* the reaction cyclo[C(CH3)(Si)CHCHCHCH]* → (MeCp)* + Si* on Si-terminated ZrSi2(021) (axes c < a < b): harmonic transition-state theory on RPBE//rev-vdW-DF2 log10 of the forward rate constant in s⁻¹ (200 °C) 7.8, log10 of the forward rate constant in s⁻¹ (300 °C) 8.6, log10 of the forward rate constant in s⁻¹ (400 °C) 9.1, log10 of the backward rate constant in s⁻¹ (300 °C, per site at unit coverages) 8.7
* initially bare α-MoO3(010), after adsorbing 3.1 HCl per nm², 1.29 nm² cell: r²SCAN+rVV10 (remark: a rebuilt layer, which a real surface needn't reach; the slab may be too thin) shift of the vacuum level from the unmodified surface (against the potential deep in the slab) -1.10 eV